SevenNet-l3i5 (machine-learned potential) gives zinc lead sulfide (ZnPb3S4) in Pm-3m, no. 221 (remark: doubtful: the cell and its end members may not have kept one structure) an energy of mixing from PbS and ZnS in the Fm-3m structure of 110.0 meV/atom.
SCAN predicts that Zn3PbS4 in Pm-3m (remark: doubtful: it includes the strain energy of another functional's geometry) has an energy of mixing from PbS and ZnS in the Fm-3m structure of 190.6 meV/atom.